Calculated properties

Within PET-MAD-S 1.6 (machine-learned potential), a neutral phosphorus self-interstitial in HfZrAsP (R3m) (28-atom cell, from the pure elements) is found to have a defect formation energy of 2.01 eV. Within HSE06, a neutral tellurium monovacancy (site 1 of 4) in Hg6ZnSe3Te4 (Cm) (42-atom cell, from the pure elements) (remark: doubtful: it includes the strain energy of another functional's geometry) is found to have a defect formation energy of 1.91 eV. A neutral scandium monovacancy (site 2 of 3) in Sc2InN3 (P4/mmm) (48-atom cell, from the pure elements) was studied in r2SCAN+D3(BJ)-ATM, where its defect formation energy equals 10.13 eV. Within r2SCAN, a neutral S vacancy (site 2 of 6) in NbSnPtS6 (P3m1) (36-atom cell, from the pure elements) (remark: doubtful: it includes the strain energy of another functional's geometry) is found to have a defect formation energy of 1.75 eV. Within HSE06, a neutral Ru vacancy in TiRuZn (I4mm) (27-atom cell, from the pure elements) (remark: doubtful: it includes the strain energy of another functional's geometry) is found to have a defect formation energy of 2.81 eV. Within r2SCAN, a neutral manganese monovacancy (next to 2 Al, 6 Mn and 6 V) in V5Mn6Al (Immm) (24-atom cell, from the pure elements) (remark: doubtful) is found to have a defect formation energy of 2.42 eV. Within LDA, a neutral Hg vacancy (next to 4 Te) in Hg5SSeTe3 (Cm) (30-atom cell, from the pure elements) (remark: doubtful: it includes the strain energy of another functional's geometry) is found to have a defect formation energy of 1.99 eV. Within r2SCAN+rVV10+SOC, a neutral Pt vacancy (site 1 of 2) in Pt2Ni12Si7 (P-6) (42-atom cell, from the pure elements) (remark: doubtful: it includes the strain energy of another functional's geometry) is found to have a defect formation energy of 1.09 eV.